Calculated properties

r²SCAN predicts that Sr2Ca3Rh2 (C2/m) has a plasma frequency of 3.03 eV, a rms Fermi velocity of 4.59 ×10⁵ m/s, a resistivity times mean free path of 25.5 ×10⁻¹⁶ Ω m², a lowest plasma frequency of 2.79 eV, a highest plasma frequency of 3.42 eV and a resistivity times mean free path along best axis of 20.9 ×10⁻¹⁶ Ω m².
r²SCAN predicts that TiAgIn2 (P4/mmm) has a net moment of 0.00 μB per atom.
r2SCAN+rVV10 predicts that CsYGe2Cl8 (P-1) has an electron mass (at 12° from a) of 0.50 m_e, an electron mass (at 3° from [111]) of 2.3 m_e and an electron mass (at 7° from [01−1]) of 10 m_e.
r²SCAN predicts that Ti3O (P-31c) has a bulk modulus of 166 GPa.
r²SCAN gives BaCoZnGa2 (P4/mmm) a net moment of 0.17 μB per atom.
r2SCAN shifted to the HSE06 gap gives scheelite-type ThGeO4 an onset of direct absorption at 1 per μm of 6.14 eV, a calculated onset above band gap of 0.06 eV, an onset of direct absorption at 10 per μm of 6.62 eV, a direct absorption at 589 nm of 0.00 per μm and an efficiency of an ideal solar cell 0.5 μm thick by direct absorption of 0.0 %.
r²SCAN predicts that Mn2Ni9Bi (P4/mmm) has a shear modulus of 79.0 GPa, a Young's modulus of 206 GPa, a Poisson ratio of 0.30, a density of 9.75 g/cm³, a hydrostatic bulk modulus of 171 GPa and a universal anisotropy index of 0.54.
r2SCAN+rVV10 predicts that C16H16N2O4S (P2_1) has a field gradient Vzz (S) of 2.81 ×10²¹ V/m², a field gradient's asymmetry (S) of 0.52, a quadrupole coupling size (S) of 4.72 MHz and a highest NQR line (S) of 2.47 MHz.
r2SCAN+rVV10 gives Cs3PrPm2S6 (C2/m) an electron density of states mass of 1.2 m_e, an effective density of conduction states at 300 K of 3.4e+19 per cm³, a distance to the next conduction band of 0.52 eV, a hole mass of 1.1 m_e, a hole density of states mass of 2.0 m_e and an effective density of valence states at 300 K of 6.9e+19 per cm³.
r2SCAN+U gives Na3Mn2SbO6 (C2/m) a largest spin moment within a sphere of 4.26 μB.
r2SCAN+rVV10 predicts that Cs2MnVS4 (Fddd) has an electron density of states mass of 2.8 m_e, an effective density of conduction states at 300 K of 1.2e+20 per cm³, a distance to the next conduction band of its spin of 0.00 eV, a distance to the conduction bottom of the other spin of 0.67 eV, a hole mass of 3.6 m_e and a hole density of states mass of 5.6 m_e.
r2SCAN+U predicts that Pb2PaMoO6 (C2/m) has a net moment of 0.00 μB per atom.